According to r²SCAN, CsKLi4AsP (Pmm2) has a mean electron effective mass of 0.30 m_e.

At the HISS+SOC level, K₂SrIn (P4/mmm) shows a density of states within about 0.2 eV of the Fermi level of 0.974 states/eV per atom.

At the r²SCAN level, YCo2P2 (I4/mmm) (-1.6% biaxial strain in the (100) plane) shows a lowest optical phonon at the zone centre (negative if imaginary) of 170.6 cm⁻¹.

According to PET-OMAD-S+D3(BJ) (machine-learned potential), ScBi3Se4Te2 (Cm) has a formation energy of -0.60 eV/atom.

According to PBEsol, Ga5P2As2Sb (Imm2) has a longitudinal speed of sound in a polycrystal of 5.065 km/s, a transverse speed of sound in a polycrystal of 2.933 km/s and an elastic Debye temperature of 342.4 K.

At the MACE-MPA-0 (machine-learned potential) level, Zr₃NbPd₂ (P4/mmm) shows a formation energy of -0.42 eV/atom.

According to PET-OMat-S (machine-learned potential), In₂TiAlSb₂P₂ (P1) (remark: without LO-TO splitting) has a highest zone-center phonon frequency of 389 cm-1.

At the PBEsol level, Ba₂CoGe (Cm) shows a lattice constant a of 7.278 Å, a lattice constant b of 4.203 Å, a lattice constant c of 9.049 Å, a density of 5.062 g/cm³, a mean distance to the nearest neighbour of 2.827 Å and a mean distance from Co to its 3 nearest neighbours of 2.426 Å.

According to PET-MAD-S 1.6 (machine-learned potential), Ba2Br5 (Ibam) has a shear modulus (Hill average) of 14.93 GPa, a Young's modulus (Hill average) of 38.12 GPa, a Poisson's ratio (Hill average) of 0.277, a longitudinal speed of sound in a polycrystal of 3.154 km/s, a transverse speed of sound in a polycrystal of 1.753 km/s and an elastic Debye temperature of 181.4 K.

According to HSE06, ScTiCu₂ (Pmma) has a net magnetic moment of 0.24 μB/atom.

According to PBEsol, RhIr₂Al₃ (P4/mmm) has a density of states within about 0.2 eV of the Fermi level of 0.231 states/eV per atom, a shear modulus (Hill average) of 118.3 GPa, a Young's modulus (Hill average) of 303.9 GPa, an elastic constant C11 of 371.7 GPa, an elastic constant C12 of 165.9 GPa and an elastic constant C13 of 170.0 GPa.

At the r²SCAN level, PtIr3 (Cmmm) shows a density of 22.15 g/cm³, a mean distance to the nearest neighbour of 2.728 Å, a lattice constant a of 5.456 Å, a lattice constant b of 7.723 Å, a lattice constant c of 2.746 Å and a mean distance from the Ir site to its 12 nearest neighbours of 2.735 Å.

According to r2SCAN+D3(BJ), Al₂Te₅ (Cmc2₁) has a lowest optical phonon at the zone centre (negative if imaginary) of 17.68 cm⁻¹.

According to r²SCAN, magnesium polonide (MgPo) (F-43m) has a static dielectric constant of 8.4.

At the LDA level, K2HfF4BrCl (Cm) (remark: doubtful: it includes the strain energy of another functional's geometry) shows a formation energy of -3.14 eV/atom.

At the PBEsol level, Au5Ag (P4/mmm) shows a volume of 16.9 Å³/atom.